With PBE+D3(BJ), we obtain for neutral interstitial S (Sᵢ) in indium(II) sulfide (P6̄m2, No. 187) (cell size N_atoms = 32) a largest displacement of a host atom of 1.160 Å.